Simulation summary

Compound, Symmetry, Case, Functional, Remark, Result
SnPt3S2Se6, Pm, "atomically thin sheet, layer number N = 1", r2SCAN+D3(BJ), -, cleaving energy 0.4 J/m²
WB2 (tungsten diboride), R-3m, "(11-20) facet, 6.0-Å-thick slab", r2SCAN+SOC, doubtful: it includes the strain energy of another functional's geometry, surface energy 2.9 J/m²
WMoSSe3, P2/m, "atomically thin sheet, layer number N = 1", optB86b-vdW, doubtful, valence band maximum below the vacuum level 5.4 eV
Heusler TiCo2Al, Fm-3m, "Mo substituting for Co, 1 in 16", r²SCAN, doubtful, DOS near EF (about ±0.4 eV) 0.381 states/eV per atom; spin polarisation of the electronic states near the Fermi level 51.00 %; net spin magnetic moment per cell 5.005 Bohr magnetons; largest local magnetic moment (spin contribution) 0.960 Bohr magnetons
Cs3H2F, Immm, "Ba substituting for Cs (site 2 of 2), 1 in 27", r²SCAN, -, a-axis length 4.389 Å; cell parameter along the b axis 6.203 Å; lattice parameter c 13.24 Å; avg. dopant–NN distance (6 neighbors) 2.704 Å; volume change per atom -0.521 %
MgVO3, Cmcm, -, N12-SX, -, magnetic moment 0.2 μB/atom
ordered InP0.875Sb0.125, R3m, "neutral point defect V_{In} (site 1 of 8), 48-atom supercell", CAM-B3LYP, doubtful, calculated HOMO-LUMO gap 0.000 eV; net spin magnetic moment per cell 1 Bohr magnetons
FeCo4Ni8(100) surface, C2/m, 11.6-Å-thick slab, BEEF-vdW, -, work function 4.7 eV